DFT results

According to PBEsol ΔSCF on r2SCAN+rVV10 geometries, a surface Al atom (bonded to 6 Ni and 4 Al, and to O of the adsorbate; level with the adsorbate-free surface's top heavy atom; one of 2 alike) beside intact adsorbed acetone on bare (110) face of NiAl (surface coverage 1.08 nm⁻²) (remark: its lab check passed, but had no case like this; its calibration, in a metal, may not carry over) has a core-level Al 2p3/2 binding energy (from the Fermi level, calibrated to one measured line) of 72.88 eV.
At the PBEsol ΔSCF on r2SCAN+rVV10 geometries level, a surface Al atom (bonded to 6 Ru and 2 Al, and to N and Si of the adsorbate; 0.2 Å above the adsorbate-free surface's top heavy atom) beside reacted SiH3(NMe2) (split into C2H7NSi (on Al and Ru) and 2 × H (on Ru)) on bare (110) face of RuAl (surface coverage 1.00 nm⁻²) (remark: its lab check passed, but had no case like this; its calibration, in a metal, may not carry over; other products may be lower) shows a core-level Al 2p3/2 binding energy (from the Fermi level, calibrated to one measured line) of 72.28 eV.
According to r2SCAN ΔSCF on r2SCAN+rVV10 geometries, a surface Al atom (bonded to 4 O, and to C of the adsorbate; 1.6 Å below the adsorbate-free surface's top heavy atom) beside intact adsorbed MgCp2 on Al2O3 (amorphous, 7.2 surface OH per nm²) (surface coverage 0.90 nm⁻²) (remark: its lab check passed, but had no case like this; one small patch, and a learned potential made the glass; the surface is metastable, as it has a lower form; partly dissociated, with a bond stretched by over 18%; its calibration, in a metal, may not carry over; a bond of the surface opens) has a core-level Al 2p3/2 binding energy (from the vacuum level of the adsorbate-free surface, calibrated to one measured line) of 79.32 eV.
At the PBEsol ΔSCF on r2SCAN+rVV10 geometries level, an Al atom (in C3H9AlNO; bonded to O and N, and to 2 N of the surface) of the adsorbed product of the step N-AlMe(OiPr)* + NH3 → N-Al(NH2)(OiPr)* + CH4 (earlier: AlMe2(OiPr) monomer binds at N-H and loses Me as CH4) on AlN(10-10) with one NH2 adsorbed at each top-layer Al site and one H at each top-layer N site (surface coverage 1.08 nm⁻²) (remark: its lab check passed, but had no case like this; its calibration, in a metal, may not carry over; the product may have lower forms) shows a core-level Al 2p3/2 binding energy (from the vacuum level of the adsorbate-free surface, calibrated to one measured line) of 77.50 eV.
At the r2SCAN ΔSCF on r2SCAN+rVV10 geometries level, an Al atom (in AlClHO; bonded to O and Cl, and to 2 O of the surface) of the adsorbed product of the step O-AlCl2* + H2O → O-AlCl(OH)* + HCl (earlier: AlCl3 monomer binds at O-H and loses Cl as HCl) on α-cristobalite SiO2(101) surface with 4.9 single silanol groups per nm² (surface coverage 0.61 nm⁻²) (remark: its lab check passed, but had no case like this; its calibration, in a metal, may not carry over; the product may have lower forms) shows a core-level Al 2p3/2 binding energy (from the vacuum level of the adsorbate-free surface, calibrated to one measured line) of 80.73 eV.
At the PBEsol ΔSCF on r2SCAN+rVV10 geometries level, a surface Al atom (bonded to 9 Al, and to Ru of the adsorbate; 0.2 Å above the adsorbate-free surface's top heavy atom; one of 3 alike) beside the adsorbed product of the step Ru(dmbd)(CO)3 → Ru(dmbd)(CO)2* + CO* (dmbd = 2,3-dimethylbutadiene) on bare Al(111) (coverage 0.91 per nm²) (remark: its lab check passed, but had no case like this; the product may have lower forms) shows a core-level Al 2p3/2 binding energy (from the Fermi level, calibrated to one measured line) of 72.88 eV and a core-level Al 2p3/2 binding-energy shift (relative to the substrate's own line) of 0.24 eV.